Calculations on Zn₃CdTe₄ (R3m, No. 160) with DFT-HSE06 yield a computed energy gap of 1.78 eV. Calculations on Cs2WO2F4 (C2/m) with DFT-r2SCAN yield a computed energy gap of 2.84 eV. Calculations on CoRh3Te4Br4 (R3m) with rVV10 yield a computed energy gap of 0.60 eV. With GAM, we obtain for a (101̄0) slab of Ga₃PdMg₂ (P6₃/mmc, No. 194) (4.5 Å film) a computed energy gap of 0.00 eV. Calculations on a (010) slab of GaIn₂P₂As (Cm, No. 8) (6.1 Å film) with DFT-HSE06 yield a computed energy gap of 1.12 eV. Calculations on a sheet of Mo4TeSe2S5 with sX-LDA yield a computed energy gap of 1.78 eV. Calculations on GaInP₂ (R3̄m, No. 166) with HISS+SOC yield a computed energy gap of 0.88 eV. Experiment gives GaInP2 (phase not stated) a band gap of 1.83 eV (p-type layer in tandem cell). With DFT-r2SCAN, we obtain for a (101) slab of Al₄NiSc₂Si₂ (I4/mmm, No. 139) (7.8 Å film) a computed energy gap of 0.00 eV. With DFT-HSE06, we obtain for TiGa2Al3 (P-4m2) a computed energy gap of 0.00 eV. With N12-SX, we obtain for a (100) slab of InBa₂O₃Br (P4/nmm, No. 129) (10.6 Å film) a computed energy gap of 2.69 eV. Calculations on a (112̄0) slab of CaSrNI (R3̄m, No. 166) (5.8 Å film) with DFT-HSE06 yield a computed energy gap of 1.21 eV. With rVV10, we obtain for a (101) slab of CuRh (I4₁/amd, No. 141) (9.9 Å film) a computed energy gap of 0.00 eV. Calculations on the (001) surface of TiVSn (I4/mmm) (21.4 Å film) with DFT-HSE06 yield a computed energy gap of 0.00 eV. Calculations on a (100) slab of Pt₂HfMgSr (I4̄m2, No. 119) (6.5 Å film) with DFT-HSE06 yield a computed energy gap of 0.00 eV. Calculations on a (112̄0) slab of Al₂PtSr (R3̄m, No. 166) (6.5 Å film) with DFT-HSE06 yield a computed energy gap of 0.00 eV. Calculations on Na2LaSbS4 (P2/m) with DFT-HSE06 yield a computed energy gap of 1.89 eV.